Pt$_{3}$Ge$_{2}$Si$_{2}$ [C2/m] was studied in r²SCAN, where its mean atoms-in-molecules (AIM) basin volume for Pt equals 21.0 Å^3, its mean atoms-in-molecules (AIM) basin volume for Ge equals 15.2 Å^3 and its mean atoms-in-molecules (AIM) basin volume for Si equals 11.5 Å^3.
Within HSE, InCsBr$_{3}$ [P$\bar{1}$] is found to have a calculated E$_{g}$ (direct) of 3.76 eV and a calculated band gap with SOC of 3.64 eV.
Sn$_{2}$GaTa$_{5}$ [I4/mcm] was studied in r²SCAN, where its worst-axis resistivity scaling figure of merit ρ$_{0}$ × λ equals 27.2 ×10⁻¹⁶ Ω m².
In$_{6}$Ni$_{6}$Ca [Immm] was studied in r²SCAN, where its d$_{NN}$(Ni–Ni) equals 2.63 Å, its Ni–In nearest-neighbor distance equals 2.67 Å and its Ca–In nearest-neighbor distance equals 2.92 Å.
AuBaTeF [P4/nmm] was studied in r²SCAN + spin-orbit coupling, where its VB spin splitting equals 0.00 meV, its VB spin-splitting coefficient α equals 0.00 eV Å, its energy separation of the spin-split conduction bands equals 0.00 meV and its spin-splitting strength α in the conduction band equals 0.00 eV Å.
Within r²SCAN shifted to the HSE06 gap, orthorhombic CuNd2RbS4 [Cmcm] is found to have a RI at 589 nm (along a) of 2.55, a n (E ∥ b, λ = 589 nm) of 2.43 and a refractive index n in the crystallographic c direction at λ = 589 nm of 2.64.
C$_{14}$H$_{17}$NO$_{3}$S [P2$_{1}$] was studied in r²SCAN+rVV10, where its effective mass of holes in the a direction equals 9.1 m_e and its m$_{h}$* (∥ b) equals 20 m_e.
Sn$_{2}$Ti$_{6}$C [P$\bar{3}$m1] was studied in r²SCAN, where its magnitude of m$_{s}$(Ti) with SOC equals 0.27 Bohr magnetons.
Within r²SCAN, monoclinic BaF7Ta [P21/m] is found to have a 44 component of the elastic stiffness tensor in Voigt notation of 21.0 GPa, a 55 component of the elastic stiffness tensor in Voigt notation of 33.2 GPa, a 66 component of the elastic stiffness tensor in Voigt notation of 24.2 GPa, a 15 component of the elastic stiffness tensor in Voigt notation of -2.1 GPa, a 25 component of the elastic stiffness tensor in Voigt notation of -3.5 GPa and a 35 component of the elastic stiffness tensor in Voigt notation of 9.6 GPa.
Within r²SCAN, Nb$_{2}$LiO$_{4}$ [Pnnm] is found to have an electronic density of states at the Fermi level N(E$_{F}$) of 0.46 per eV per atom.
SnZr$_{4}$GeC$_{2}$ [P$\bar{6}$m2] was studied in r²SCAN, where its unscreened Drude plasma frequency ħω_p equals 4.10 eV, its smallest principal Drude plasma energy ħω_p equals 1.99 eV, its energy of the lowest plasmon mode equals 17.64 eV, its solar absorptance α$_{s}$ (opaque) equals 46 %, its light transmittance τ$_{v}$ of a 10 nm layer equals 25 % and its width of the hyperbolic frequency range equals 0.00 eV.
Li3Ag2Ge3 [Pn-3m] was studied in r²SCAN, where its electronic density of states at the Fermi level N(E$_{F}$) equals 0.18 per eV per atom.
WPd2 [Immm] was studied in r²SCAN, where its ε″ (interband, 0.5 eV) equals 33, its ε″ (interband, 0.75 eV) equals 26, its ε″ (interband, 1 eV) equals 32, its ε″ (interband, 1.25 eV) equals 42, its ε″ (interband, 1.5 eV) equals 36 and its ε″ (interband, 2 eV) equals 28.
magnesium perchlorate [P2$_{1}$/c] was studied in r²SCAN, where its effective mass of holes at 3° to the c-axis equals 4.8 m_e, its m$_{h}$* (∥ b) equals 5.0 m_e and its hole mass 3° off the bc-plane normal equals 35 m_e.
C7H12AgNO3S [C2] was studied in r²SCAN+rVV10, where its mean atoms-in-molecules (AIM) charge on Ag equals 0.56 e, its mean atoms-in-molecules (AIM) charge on C equals 0.48 e, its mean atoms-in-molecules (AIM) charge on O equals -1.26 e, its mean atoms-in-molecules (AIM) charge on N equals -1.31 e, its mean atoms-in-molecules (AIM) charge on H equals 0.09 e and its mean atoms-in-molecules (AIM) charge on S equals 0.06 e.
AlIr$_{2}$ScLa [I$\bar{4}$m2] was studied in r²SCAN, where its plasma energy equals 3.76 eV, its Fermi velocity v$_{F}$ (rms) equals 4.17 ×10⁵ m/s, its ρλ equals 15.9 ×10⁻¹⁶ Ω m², its minimum plasma energy ħω_p equals 3.60 eV, its ω$_{p}$,max equals 3.84 eV and its figure of merit ρλ along the optimal transport axis equals 15.2 ×10⁻¹⁶ Ω m².